Relaxed structures from a DFT study of interstitial Li at the threading mixed (a+c) dislocation in AlN (P63mc)

They can include metastable forms and reference structures, such as a clean host or a free molecule. Learned potentials proposed many of the starting structures, and made any amorphous part.

The defect in the dipole's cell (Al336LiN336, net moment 1 μB), relaxed in r2SCAN:
673
Lattice="18.421 -18.8895 1.8583 18.7425 18.8895 -2.6399 0 0 9.9566" pbc="T T T"
N 22.908 11.658 -1.535
Al 27.485 7.242 -1.406
N 16.74 11.738 -1.439
N 19.852 11.699 -1.403
Al 25.94 9.861 -1.265
N 21.592 14.379 -1.255
N 18.53 14.422 -1.19
N 15.434 14.481 -1.211
Al 24.436 7.211 -1.079
Al 13.512 9.947 -1.145
Al 26.071 4.578 -1.046
Al 15.114 7.212 -0.995
Al 22.88 9.876 -0.992
Al 24.471 12.527 -1.009
Al 18.262 7.219 -0.88
Al 21.369 7.206 -0.909
Al 16.667 9.922 -0.922
Al 19.795 9.898 -0.877
Al 15.18 12.646 -0.867
N 20.42 17.105 -0.939
N 17.344 17.162 -0.899
Al 27.89 2.008 -0.755
Al 16.833 4.524 -0.801
Al 19.956 4.524 -0.775
Al 23.034 4.524 -0.85
Al 18.323 12.603 -0.757
Al 21.421 12.574 -0.802
Al 24.842 1.85 -0.694
Al 34.529 1.009 -0.588
Al 31.445 1.199 -0.594
Al 18.674 1.827 -0.591
Al 21.762 1.823 -0.621
Al 26.653 -0.814 -0.454
Al 17.019 15.334 -0.51
Al 20.11 15.29 -0.536
N 31.828 4.633 -0.305
Al 18.933 18.014 -0.23
Al 9.447 0.463 -0.071
Al 33.402 3.693 -0.07
N 7.095 4.416 -0.014
Al 28.723 -3.528 0.107
Al 6.564 0.786 0.063
Al 3.512 0.874 0.081
Al 13.177 -3.676 0.231
N 8.829 7.091 0.295
Al 5.433 3.542 0.394
N 28.997 4.614 0.355
N 10.39 9.89 0.439
N 30.568 -4.244 0.462
N 10.38 4.274 0.48
N 27.441 7.245 0.47
Al 30.416 -6.171 0.605
N 8.73 -4.663 0.638
Al 8.624 3.441 0.603
N 25.902 9.882 0.618
Al 11.768 -6.368 0.709
Al 7.19 6.207 0.697
N 11.966 7.12 0.652
N 7.181 -7.273 0.797
Al 30.551 3.804 0.8
N 26.061 4.552 0.835
N 24.419 7.21 0.807
N 13.529 9.938 0.774
Al 29.017 6.393 0.89
N 15.131 7.198 0.918
N 22.858 9.89 0.9
N 24.421 12.564 0.878
Al 10.258 -9.016 0.98
Al 10.28 -3.864 1.004
N 32.694 -1.56 0.997
N 13.678 4.42 0.962
N 23.043 4.512 1.042
Al 10.364 6.131 1.04
N 18.272 7.215 1.024
N 21.368 7.205 0.987
Al 27.473 9.007 1.042
N 16.673 9.93 0.986
N 19.787 9.908 1.022
N 15.166 12.665 1.037
Al 32.284 -3.432 1.137
N 27.938 1.93 1.121
N 16.854 4.503 1.107
N 19.972 4.512 1.125
N 18.301 12.624 1.146
N 21.386 12.601 1.094
Al 8.751 -6.409 1.208
N 5.841 -4.573 1.178
N 24.859 1.83 1.205
Al 11.935 8.98 1.194
N 29.565 -0.595 1.314
N 34.5 1.053 1.316
N 31.397 1.393 1.277
N 12.5 1.621 1.325
N 15.602 1.772 1.307
N 18.694 1.809 1.311
N 21.78 1.809 1.28
Al 25.984 6.343 1.309
N 26.614 -0.82 1.431
Al 27.616 3.721 1.4
Al 13.556 6.269 1.418
Al 24.412 8.986 1.376
Al 13.517 11.779 1.389
N 20.049 15.328 1.361
N 16.95 15.366 1.385
N 7.806 -1.964 1.504
N 20.499 -0.899 1.507
N 23.571 -0.892 1.476
Al 12.157 3.452 1.536
Al 22.927 6.31 1.543
Al 15.078 9.031 1.471
N 4.747 -1.831 1.622
N 11.318 -1.327 1.629
N 14.344 -0.987 1.628
N 17.424 -0.91 1.554
Al 24.606 3.636 1.631
Al 16.713 6.324 1.6
Al 19.838 6.318 1.635
Al 18.225 9.02 1.596
Al 21.336 8.993 1.563
Al 16.699 11.734 1.639
Al 22.92 11.655 1.554
N 22.321 -14.388 1.717
N 19.203 -14.336 1.739
Al 7.398 -3.744 1.738
N 19.215 -3.608 1.732
N 22.291 -3.612 1.69
N 25.375 -3.59 1.696
Al 34.297 -0.794 1.681
Al 15.317 3.593 1.713
Al 21.542 3.617 1.742
Al 19.84 11.69 1.676
N 18.884 18.059 1.665
Al 31.333 -0.567 1.789
N 9.418 0.493 1.791
Al 18.445 3.622 1.768
N 33.371 3.786 1.801
Al 21.567 14.359 1.827
Al 15.266 14.472 1.763
N 16.134 -14.278 1.899
N 20.921 -11.689 1.87
N 24.068 -11.744 1.924
N 19.414 -8.995 1.948
N 22.53 -9.027 1.917
N 17.827 -6.308 1.948
N 20.915 -6.318 1.852
N 24.033 -6.329 1.876
N 16.159 -3.628 1.852
Al 23.355 0.922 1.912
Al 26.445 0.997 1.858
Al 29.543 1.269 1.912
Al 18.477 14.395 1.872
Al 18.862 -17.97 1.979
N 17.821 -11.65 1.973
N 25.672 -9.049 2.031
N 27.176 -6.312 2.017
Al 4.418 -3.639 2.001
N 28.476 -3.483 1.978
N 6.569 0.824 1.952
Al 14.124 0.844 2.004
N 3.524 0.902 1.979
Al 17.188 0.907 1.98
Al 20.269 0.913 1.956
N 16.33 -8.984 2.126
N 13.148 -3.754 2.097
Al 22.068 -1.797 2.146
Al 25.146 -1.768 2.129
Al 28.2 -1.629 2.094
Al 33.027 2 2.086
Al 20.39 17.078 2.134
Al 20.733 -15.294 2.227
N 14.752 -11.622 2.25
N 14.771 -6.34 2.179
Al 18.996 -1.797 2.188
Al 11.177 0.532 2.175
Al 17.315 17.124 2.168
Al 17.664 -15.251 2.315
Al 20.775 -4.507 2.348
Al 23.859 -4.505 2.342
Al 15.935 -1.817 2.273
Al 9.489 -1.471 2.334
Al 6.358 -1.011 2.29
N 5.453 3.575 2.301
Al 22.466 -12.619 2.424
N 13.261 -8.976 2.447
Al 17.72 -4.504 2.438
Al 26.934 -4.479 2.39
Al 12.896 -1.963 2.392
Al 3.265 -0.919 2.359
Al 19.366 -12.581 2.455
Al 20.969 -9.906 2.502
Al 24.087 -9.94 2.541
Al 19.388 -7.202 2.51
Al 22.48 -7.219 2.468
N 30.385 -6.248 2.491
N 8.638 3.445 2.493
Al 16.31 -12.541 2.648
Al 17.89 -9.882 2.614
Al 25.612 -7.222 2.56
N 11.716 -6.342 2.587
Al 14.711 -4.548 2.647
N 30.424 3.747 2.579
N 7.215 6.223 2.607
N 11.72 -11.605 2.668
Al 27.234 -9.958 2.735
Al 16.335 -7.204 2.684
Al 8.199 1.604 2.654
Al 5.12 1.747 2.667
Al 2.038 1.804 2.681
Al 28.768 -7.158 2.844
Al 30.32 -4.332 2.794
N 10.151 -3.658 2.775
Al 31.975 4.643 2.823
N 28.951 6.387 2.765
Al 14.832 -9.86 2.877
N 10.207 -8.997 2.859
N 27.424 8.99 2.925
Al 13.28 -12.505 3.035
Al 13.294 -7.208 3.008
Al 7.099 4.378 3.05
N 10.417 6.131 2.963
N 8.694 -6.359 3.086
Al 11.706 -4.552 3.104
N 32.179 -3.447 3.053
N 11.966 8.976 3.112
N 25.933 6.311 3.196
Al 11.787 -9.856 3.268
N 27.527 3.655 3.265
N 13.584 6.256 3.328
N 24.377 8.969 3.264
N 13.535 11.836 3.289
N 12.143 3.458 3.43
Al 29.057 4.652 3.429
N 22.89 6.286 3.437
Al 8.8 7.087 3.359
N 15.093 9.04 3.381
N 22.907 11.658 3.444
Al 10.266 -7.246 3.453
N 24.546 3.601 3.522
N 16.71 6.312 3.505
N 19.816 6.302 3.535
N 18.224 9.022 3.5
N 21.32 8.986 3.458
Al 10.353 9.906 3.517
N 16.715 11.764 3.548
N 7.295 -3.659 3.602
N 34.251 -0.77 3.563
N 31.332 -0.582 3.644
N 15.298 3.572 3.619
N 21.498 3.588 3.641
Al 10.422 4.308 3.566
Al 27.478 7.252 3.57
N 19.848 11.7 3.575
N 18.413 3.597 3.672
Al 11.947 7.144 3.713
Al 25.937 9.865 3.712
N 21.594 14.378 3.72
N 15.393 14.556 3.716
Al 8.846 -4.622 3.757
N 23.313 0.892 3.815
N 26.412 0.98 3.764
N 29.517 1.208 3.802
Al 13.491 9.979 3.835
N 18.538 14.419 3.772
N 18.864 -17.941 3.88
Al 7.226 -7.256 3.895
N 4.345 -3.593 3.89
N 14.097 0.808 3.899
N 17.153 0.873 3.879
N 20.227 0.882 3.857
Al 26.064 4.577 3.927
Al 24.433 7.212 3.898
N 22.022 -1.826 4.049
N 25.1 -1.794 4.039
Al 32.662 -1.725 4.049
N 28.123 -1.636 3.957
N 11.157 0.561 4.05
N 32.996 2.034 3.968
Al 13.653 4.468 4.022
Al 15.108 7.223 3.982
Al 22.878 9.876 3.986
Al 24.469 12.528 3.968
N 20.429 17.105 4.035
N 20.745 -15.268 4.129
N 18.951 -1.829 4.088
Al 23.029 4.527 4.129
Al 18.257 7.225 4.098
Al 21.366 7.208 4.069
Al 16.654 9.937 4.054
Al 19.791 9.899 4.1
Al 15.146 12.702 4.101
N 17.371 17.173 4.074
N 17.662 -15.222 4.209
N 20.726 -4.533 4.247
N 23.792 -4.533 4.247
N 15.892 -1.857 4.168
N 9.434 -1.372 4.235
N 6.299 -0.956 4.191
Al 27.919 1.996 4.217
Al 16.83 4.528 4.177
Al 19.952 4.527 4.203
Al 18.32 12.605 4.221
Al 21.42 12.573 4.175
N 22.474 -12.599 4.326
Al 5.85 -4.594 4.276
N 17.67 -4.533 4.331
N 26.789 -4.543 4.269
N 12.877 -2.018 4.27
N 3.209 -0.871 4.257
Al 31.371 1.187 4.343
Al 24.83 1.865 4.288
N 19.362 -12.563 4.35
N 20.958 -9.902 4.401
N 24.089 -9.941 4.447
N 19.355 -7.214 4.405
N 22.456 -7.233 4.37
Al 29.603 -0.656 4.399
Al 34.49 0.97 4.369
Al 12.502 1.691 4.395
Al 15.584 1.805 4.381
Al 18.67 1.83 4.388
Al 21.753 1.828 4.359
Al 17.07 15.346 4.449
Al 20.121 15.29 4.438
N 16.293 -12.515 4.533
N 17.866 -9.876 4.506
N 25.593 -7.247 4.47
N 14.646 -4.585 4.529
Al 26.581 -0.767 4.524
N 8.148 1.667 4.544
Al 17.379 -17.034 4.608
N 16.29 -7.215 4.572
N 29.886 -4.343 4.647
Al 28.196 -3.459 4.626
Al 7.751 -2.038 4.603
Al 17.405 -0.884 4.633
Al 20.474 -0.881 4.587
Al 23.538 -0.87 4.556
N 1.991 1.847 4.579
N 5.077 1.795 4.566
N 27.252 -9.971 4.652
Al 4.714 -1.862 4.699
Al 11.291 -1.203 4.725
Al 14.331 -0.942 4.705
N 31.94 4.743 4.677
Al 19.244 -14.372 4.822
Al 22.343 -14.418 4.792
N 14.796 -9.855 4.76
N 28.752 -7.175 4.752
Al 19.195 -3.59 4.814
Al 22.248 -3.596 4.774
Al 25.287 -3.575 4.808
Al 18.955 18.019 4.75
N 13.25 -12.483 4.909
Al 20.938 -11.702 4.949
N 13.235 -7.233 4.891
Al 20.905 -6.306 4.93
Al 24.003 -6.318 4.945
Al 16.157 -3.6 4.939
Al 9.445 0.463 4.907
Al 33.423 3.69 4.903
Al 16.21 -14.311 4.993
Al 24.064 -11.755 4.994
Al 19.429 -8.992 5.03
Al 22.525 -9.026 4.992
Al 17.834 -6.292 5.032
N 11.62 -4.631 4.971
Al 6.561 0.786 5.041
N 7.096 4.417 4.965
Al 17.865 -11.66 5.06
N 11.74 -9.871 5.148
Al 25.65 -9.047 5.102
Al 27.114 -6.277 5.103
Al 3.506 0.873 5.058
Al 16.366 -8.973 5.213
Al 13.175 -3.674 5.209
Al 14.826 -11.618 5.335
N 10.207 -7.275 5.331
Al 14.794 -6.315 5.273
N 28.952 4.712 5.289
N 8.831 7.099 5.277
Al 5.433 3.542 5.373
N 10.393 9.912 5.431
Al 13.311 -8.978 5.541
Al 30.27 -6.127 5.485
N 10.38 4.276 5.46
N 27.427 7.276 5.452
N 8.729 -4.662 5.616
Al 8.625 3.443 5.582
Al 30.562 4.063 5.616
N 11.967 7.125 5.63
N 25.896 9.893 5.597
Al 11.767 -6.366 5.687
Al 7.193 6.211 5.677
N 13.535 9.948 5.749
Al 11.786 -11.613 5.764
N 7.179 -7.271 5.774
N 26.051 4.568 5.809
N 24.413 7.216 5.785
N 13.678 4.422 5.939
Al 29.005 6.456 5.869
N 15.131 7.201 5.894
N 22.856 9.892 5.878
N 24.421 12.568 5.856
Al 10.255 -9.013 5.955
Al 10.279 -3.863 5.98
N 32.772 -1.5 5.974
N 23.043 4.514 6.022
Al 10.366 6.136 6.018
N 18.272 7.215 6.001
N 21.367 7.204 5.965
Al 27.467 9.029 6.024
N 16.674 9.933 5.961
N 19.788 9.907 6
N 15.186 12.714 6.015
Al 30.054 -3.242 6.146
N 28.039 1.973 6.116
N 16.854 4.504 6.084
N 19.973 4.512 6.103
N 18.314 12.627 6.125
N 21.39 12.601 6.072
Al 8.749 -6.408 6.185
N 5.841 -4.573 6.156
N 29.805 -1.287 6.163
N 24.885 1.841 6.188
Al 11.939 8.99 6.168
N 34.527 1.066 6.271
N 31.374 1.296 6.256
N 12.501 1.622 6.303
N 15.603 1.773 6.285
N 18.697 1.809 6.29
N 21.788 1.81 6.259
Al 25.977 6.357 6.286
Al 13.508 11.804 6.325
N 20.086 15.332 6.336
N 26.643 -0.774 6.42
Al 27.618 3.769 6.352
Al 13.557 6.272 6.396
Al 15.08 9.034 6.447
Al 24.41 8.991 6.354
N 17.065 15.382 6.352
N 17.328 -16.995 6.501
Al 32.638 -3.248 6.531
N 7.807 -1.964 6.481
N 17.425 -0.909 6.533
N 20.503 -0.898 6.487
N 23.578 -0.886 6.454
Al 12.158 3.453 6.515
Al 22.925 6.311 6.522
Al 21.337 8.993 6.541
Al 22.922 11.655 6.533
N 28.268 -3.413 6.573
N 4.75 -1.83 6.599
N 11.319 -1.326 6.607
N 14.345 -0.986 6.606
Al 24.609 3.643 6.612
Al 16.713 6.324 6.577
Al 19.837 6.318 6.613
Al 18.226 9.019 6.574
Al 16.707 11.731 6.607
N 18.912 18.068 6.647
N 22.321 -14.389 6.696
N 19.204 -14.341 6.717
Al 7.399 -3.744 6.715
N 19.215 -3.606 6.712
N 22.289 -3.61 6.676
N 25.372 -3.582 6.713
Al 34.358 -0.752 6.664
Al 15.318 3.594 6.691
Al 18.446 3.622 6.747
Al 21.544 3.618 6.721
Al 19.846 11.686 6.654
N 20.923 -11.69 6.849
N 20.916 -6.316 6.831
N 16.16 -3.626 6.831
Al 31.339 -0.549 6.777
N 9.418 0.494 6.77
Al 26.509 1.038 6.836
N 33.368 3.751 6.774
Al 21.588 14.358 6.808
N 16.152 -14.277 6.878
N 24.07 -11.742 6.904
N 19.418 -8.994 6.927
N 22.532 -9.026 6.896
N 17.83 -6.303 6.926
N 24.031 -6.325 6.852
N 6.57 0.825 6.93
Al 20.275 0.914 6.935
Al 23.374 0.928 6.889
Al 18.541 14.393 6.864
Al 15.482 14.468 6.864
Al 18.847 -17.977 6.954
N 17.83 -11.647 6.952
N 25.675 -9.04 7.013
N 27.172 -6.274 7.016
Al 4.42 -3.639 6.977
Al 14.125 0.845 6.982
N 3.527 0.903 6.956
Al 17.19 0.908 6.958
Al 33.042 1.959 7.034
N 16.341 -8.972 7.103
N 13.149 -3.751 7.075
Al 22.076 -1.793 7.129
Al 25.162 -1.75 7.109
Al 28.179 -1.657 7.072
Al 29.757 1.915 7.066
Al 20.408 17.079 7.116
Al 20.733 -15.296 7.205
N 14.783 -11.586 7.22
N 14.774 -6.335 7.156
Al 18.999 -1.795 7.168
Al 11.178 0.533 7.153
Al 17.352 17.137 7.156
Al 17.666 -15.262 7.29
Al 20.778 -4.506 7.33
Al 23.869 -4.502 7.332
Al 15.937 -1.816 7.251
Al 9.49 -1.471 7.313
Al 6.36 -1.01 7.267
Al 3.272 -0.918 7.337
N 5.454 3.578 7.28
Al 19.369 -12.583 7.433
Al 22.468 -12.618 7.403
N 13.27 -8.966 7.425
Al 22.484 -7.217 7.446
N 30.411 -6.183 7.392
Al 17.722 -4.501 7.417
Al 27.022 -4.441 7.424
Al 12.896 -1.961 7.37
N 30.392 3.698 7.385
Al 20.971 -9.906 7.481
Al 24.091 -9.935 7.52
Al 19.389 -7.2 7.487
Al 25.622 -7.208 7.536
N 8.639 3.447 7.472
Al 16.318 -12.539 7.622
N 11.734 -11.583 7.649
Al 17.894 -9.88 7.592
N 11.717 -6.338 7.565
Al 14.712 -4.545 7.625
Al 8.199 1.605 7.632
Al 5.122 1.749 7.646
N 7.218 6.229 7.586
Al 27.24 -9.943 7.718
Al 16.339 -7.197 7.663
Al 2.044 1.806 7.659
N 10.206 -8.988 7.837
Al 28.831 -7.093 7.807
N 10.153 -3.655 7.751
Al 31.97 4.576 7.791
N 28.964 6.358 7.751
Al 14.846 -9.84 7.856
N 10.419 6.133 7.941
N 27.428 8.983 7.906
Al 13.324 -12.431 8.021
Al 13.297 -7.2 7.986
Al 7.1 4.382 8.028
N 8.694 -6.356 8.064
Al 11.707 -4.549 8.081
N 11.98 8.968 8.087
Al 11.791 -9.836 8.243
N 27.542 3.667 8.231
N 25.935 6.31 8.172
N 24.379 8.968 8.243
N 32.567 -3.26 8.327
N 13.587 6.252 8.307
Al 8.805 7.093 8.336
N 13.588 11.785 8.265
Al 10.267 -7.239 8.431
N 12.143 3.458 8.408
N 22.893 6.284 8.416
N 15.109 9.022 8.359
N 21.323 8.985 8.437
Li 31.016 -4.452 8.496
N 24.558 3.596 8.503
Al 10.421 4.308 8.543
Al 29.085 4.634 8.452
N 16.715 6.306 8.483
N 19.82 6.298 8.513
N 18.233 9.013 8.477
Al 10.382 9.917 8.482
N 7.299 -3.658 8.58
N 34.324 -0.695 8.553
N 31.337 -0.534 8.645
N 15.299 3.57 8.598
N 21.504 3.585 8.62
Al 8.849 -4.619 8.735
N 26.437 0.957 8.735
N 18.417 3.595 8.651
Al 11.95 7.139 8.691
N 20.234 0.879 8.836
N 23.324 0.886 8.791
N 29.569 1.335 8.809
N 18.872 -17.937 8.856
Al 7.225 -7.249 8.874
N 4.357 -3.59 8.867
N 14.099 0.807 8.878
N 17.157 0.872 8.858
N 33.029 2.041 8.923
N 22.048 -1.827 9.029
N 25.152 -1.793 9.009
N 28.268 -1.706 8.97
N 11.159 0.56 9.028
Al 13.654 4.465 9.001
N 20.746 -15.265 9.107
N 15.897 -1.858 9.147
N 18.962 -1.831 9.067
Al 32.751 -1.58 9.079
N 17.664 -15.219 9.185
N 20.758 -4.53 9.228
N 23.889 -4.524 9.234
N 12.878 -2.019 9.248
N 9.436 -1.372 9.214
N 6.304 -0.955 9.169
N 3.22 -0.868 9.236
N 19.361 -12.561 9.329
N 22.476 -12.595 9.305
N 22.476 -7.222 9.35
Al 5.857 -4.593 9.255
N 17.68 -4.534 9.31
N 20.962 -9.898 9.38
N 24.1 -9.928 9.427
N 19.362 -7.212 9.383
N 25.637 -7.214 9.448
N 27.14 -4.447 9.363
Al 29.603 -0.538 9.389
Al 12.503 1.69 9.373
Al 15.586 1.803 9.36
N 16.285 -12.525 9.51
N 17.864 -9.878 9.484
N 14.649 -4.586 9.508
Al 23.572 -0.877 9.534
N 8.15 1.667 9.522
N 5.082 1.796 9.544
Al 17.392 -17.027 9.584
N 27.267 -9.954 9.634
N 16.29 -7.22 9.552
Al 7.754 -2.037 9.582
Al 17.411 -0.887 9.611
Al 20.488 -0.884 9.564
N 2.001 1.851 9.558
N 14.791 -9.872 9.743
N 28.856 -7.127 9.739
Al 22.299 -3.598 9.747
Al 4.722 -1.861 9.678
Al 11.292 -1.204 9.703
Al 14.333 -0.943 9.683
Al 19.244 -14.369 9.8
Al 22.344 -14.414 9.77
Al 19.211 -3.592 9.791
Al 25.436 -3.567 9.761
N 13.237 -12.529 9.9
Al 20.939 -11.699 9.927
N 13.236 -7.237 9.87
Al 20.915 -6.306 9.909
Al 24.031 -6.311 9.927
N 11.621 -4.632 9.949
Al 16.163 -3.602 9.917
Al 16.201 -14.323 9.968
Al 17.859 -11.664 10.037
Al 24.068 -11.748 9.972
Al 19.429 -8.992 10.008
Al 22.531 -9.02 9.97
Al 17.836 -6.295 10.011
N 11.74 -9.881 10.125
Al 25.664 -9.032 10.08
Al 27.194 -6.275 10.072
Al 16.362 -8.981 10.194
Al 14.817 -11.639 10.326
N 10.209 -7.279 10.31
Al 14.794 -6.318 10.252
Al 13.309 -8.983 10.521
Al 11.788 -11.621 10.751
N 17.352 -16.976 11.482
